[PBE0-D3(BJ)//ωB97X-D3(BJ)] gas-phase dissociative ionization e⁻ + YEt2(OH) → YEt2 + OH⁺ + 2 e⁻ (remark: not checked against measurements): Eth (thermochemical, 0 K) = 18.30 eV
[r²SCAN+rVV10 on rescaled rev-vdW-DF2 geometries] Ti₅Si₃(0001) slab with one Zn atom substituted at the Ti site 0.2 Å below its Si/Ti-terminated surface (remark: the same calculation in rev-vdW-DF2 missed its lab check on pure metals; the slab may have a lower magnetic state): formation energy of substitutional Zn on the Ti site (referenced to the elemental solids) = 0.54 eV, impurity segregation energy, E(this site) − E(same site type 5.1 Å deep) = -1.39 eV
[HSE06 ΔSCF on r²SCAN+rVV10 geometries] clean AlN(101̄0), surface Al atom (bonded to 3 N, and to N of the adsorbate; level with the adsorbate-free surface's top heavy atom) beside reacted SiH3(NiPr2) (split into C6H16NSi (on Al and N) and H (on Al)), coverage 1.08 per nm² (remark: its lab check passed, but had no case like this; its calibration, in a metal, may not carry over; other products may be lower): Al 2p3/2 core-level binding energy (CLBE, from the surface's pre-adsorption vacuum level, aligned to one measured peak) = 77.80 eV
[HISS] Si on Hf's site near the interface of monoclinic HfO2(001) on amorphous SiO2, 3.9 Å into the monoclinic HfO2 from interface 1, at a site bonded to 7 O, Fermi level at the VBM of monoclinic HfO2, against Si and hcp Hf (remark: one site in one model; includes a wider rearrangement of the stack; a hybrid's energy for a metal is a doubtful reference; not checked against measurements): E_f (q = +2) = 0.17 eV, E_f (q = +1) = 2.41 eV
[rev-vdW-DF2] Si(100)-(2×1), with one H on each dimer atom, band of the wag of H bonded to two B (mixed with the bend of BH bonded to B and Si; wag of BH2 bonded to B; the higher in wavenumber of 2 such; one mode per cell) at the reacting site after the step Si-H* + B2H6 → Si-B2H5* + H2, 1.2 nm² cell (remark: not checked against measurements; the product may have lower forms): IR band intensity per simulation cell (electric field along the surface normal) = 0.0 km/mol
[PBEsol] RuAl (space group Pm3̄m, no. 221), atomic O adsorbate on the (110)-oriented surface, unreconstructed, with the step along [1-11], on the vicinal (5 4 -1) surface with terraces 10.9 Å wide, one O per 10.3 Å of step, with O at the step, bonded to 1 Al of the terrace, 1 Al of the step's foot and 1 Ru of the terrace (remark: not checked against measurements; on a coarse k-mesh; may be a saddle): site energy referenced to the most favourable position at the step = 0.71 eV
[LAK on r²SCAN geometries] GaP (F-43m) with Zn on 3.12% of the Ga sites (7.7×10²⁰ cm⁻³), periodic array of neutral dopants, at the undoped r2SCAN lattice, no spin-orbit coupling (remark: the same calculation in HSE06 missed its lab check): computed Δ(EC − EV) of the pristine host with the same density p of jellium-compensated holes = 0.021 eV, Drude effective mass of the pure host with as many valence-band holes on a homogeneous negative background = 0.489 mₑ, bare plasma frequency ωp of the pristine host at equal hole density in a uniform neutralising background = 1.48 eV
[PBEsol on r²SCAN geometries] interstitial Mg in amorphous Ta₄₀W₃₅Si₂₅, relaxed from the largest voids, mean over sites (remark: not checked against measurements; a learned potential made the glass; the glass settled further at some sites): insertion energy relative to bulk Mg = 2.00 eV